[r²SCAN ΔSCF on r²SCAN+rVV10 geometries] clean (0001) face of Al2O3 in the alpha phase, Si atom (bonded to 2 F, and to O of the surface) of intact adsorbed SiF2, adsorption density 0.73 nm⁻² (remark: not checked against measurements; partly dissociated, with a bond stretched by over 18%; at best metastable, as a reacted form is lower): core-level Si 2p3/2 binding-energy shift (relative to Si bonded to 2 F in gaseous SiF2) = -2.76 eV, initial-state part of the Si 2p3/2 shift (relative to Si bonded to 2 F in gaseous SiF2) = -0.50 eV, final-state (screening) part of the Si 2p3/2 shift (relative to Si bonded to 2 F in gaseous SiF2) = -2.26 eV